Calculated properties

## YInTe$_{2}$ in R$\bar{3}$m
SCAN results
remark: doubtful: it includes the strain energy of another functional's geometry
formation energy: -1.09 eV per atom

## Cs$_{2}$NaInH$_{6}$ in Fm$\bar{3}$m
DFT (PBEsol) results
formation energy: -0.17 eV per atom

## ScNbO$_{4}$ in C2/c
DFT (PBEsol) results
formation energy: -3.17 eV per atom

## Ba2GaSi in Amm2
SevenNet-0 (machine-learned potential) results
formation energy: -0.49 eV per atom

## BaCu$_{2}$ in P6/mmm
DFT (PBEsol) results
formation energy: 0.03 eV per atom

## In$_{4}$AlN$_{2}$As$_{3}$ in R3m
MS1 results
formation energy: -0.05 eV per atom

## MoRu in Pmmn
WC results
remark: doubtful: it includes the strain energy of another functional's geometry
formation energy: 0.11 eV per atom

## GaCuOS in R$\bar{3}$m
DFT (r2SCAN) results
formation energy: -0.82 eV per atom

## Cu$_{2}$CdSiSTe$_{3}$ in Cm
DFT (PBEsol) results
formation energy: -0.21 eV per atom

## Cs$_{2}$GeS$_{3}$ in C2/m
optB88-vdW results
formation energy: -1.17 eV per atom

## BiSAt in P2$_{1}$/m
LDA+SOC results
formation energy: -0.28 eV per atom

## ScNbRh4 in F-43m
vdW-DF-cx results
formation energy: -0.39 eV per atom